Simulation summary

Within TPSS, a neutral H_i center in VMo3N4 (P-6m2) (32 atoms per supercell, pure elements as reference) (remark: doubtful: it includes the strain energy of another functional's geometry) is found to have a formation energy of 1.21 eV. A neutral V_Sn center (next to 8 In and 4 Sn) in In4Sn5 (I4/mmm) (indium-rich, 27 atoms/cell) was studied in DFT (PBEsol), where its formation energy equals 0.48 eV. Within r²SCAN+SOC, a neutral V_Se center (site 4 of 4) in MgZn4Se4Te (Cm) (30 atoms per supercell, pure elements as reference) (remark: doubtful: it includes the strain energy of another functional's geometry) is found to have a formation energy of 3.98 eV. A neutral Cu_Zr center in CuMnZrS4 (Imma) (28 atoms per supercell, pure elements as reference) was studied in r2SCAN meta-GGA, where its formation energy equals 5.43 eV. A neutral Au_In center (site 5 of 6) in AgIn6Au5Sn3 (P1) (30 atoms per supercell, pure elements as reference) was studied in SevenNet-0 (machine-learned potential), where its formation energy equals 0.46 eV. Within MACE-MPA-0+D3(BJ) (machine-learned potential), a neutral V_O center (site 5 of 9) in La2Y3LuO9 (P3m1) (45 atoms per supercell, pure elements as reference) is found to have a formation energy of 6.05 eV. Within rev-vdW-DF2, a neutral Ga_In center in InGa4BP6 (P3m1) (48 atoms per supercell, pure elements as reference) (remark: doubtful: it includes the strain energy of another functional's geometry) is found to have a formation energy of -0.94 eV. Within HSE06 hybrid DFT, a neutral S_i center in NaAuS2O8 (P21/c) (48 atoms per supercell, pure elements as reference) is found to have a formation energy of 2.01 eV. Within optPBE-vdW, a neutral Cu_i center in ZrCuGa (P-6m2) (36 atoms per supercell, pure elements as reference) (remark: doubtful: it includes the strain energy of another functional's geometry) is found to have a formation energy of 0.97 eV. Within HSE06 hybrid DFT, a neutral V_Ge center in LaAgAl4Ge2 (R-3m) (32 atoms per supercell, pure elements as reference) (remark: doubtful: it includes the strain energy of another functional's geometry) is found to have a formation energy of 1.90 eV. A neutral O interstitial in Mo2STe3 (P3m1) (24-atom cell, from the pure elements) was studied in r²SCAN+rVV10 (remark: doubtful: it includes the strain energy of another functional's geometry), where its formation energy equals 0.46 eV. Within DFT (PBEsol), a neutral Sb_Al center (site 2 of 4) in InGaAl4Sb6 (P1) (24 atoms per supercell, pure elements as reference) is found to have a formation energy of 1.51 eV.